According to HISS, Ba2OsBiO6 in R-3 (at 3 gigapascals) (remark: not the ground state; without LO-TO splitting) has a highest-frequency Γ mode without LO–TO splitting of 810 1/cm.

According to DFT (r2SCAN), Hg3Se2Te in P3m1 (remark: without LO-TO splitting) has a highest-frequency Γ mode without LO–TO splitting of 169 1/cm.

At the MACE-MPA-0 (machine-learned potential) level, CoCu2Ag2 in P3m1 (at 16 GPa) (remark: without LO-TO splitting) shows a highest-frequency Γ mode without LO–TO splitting of 280 1/cm.

At the hybrid DFT (HSE06) level, Rb4Na2AsP in P-6m2 (on the lattice of K4Na2AsP) (remark: without LO-TO splitting) shows a highest-frequency Γ mode without LO–TO splitting of 186 1/cm.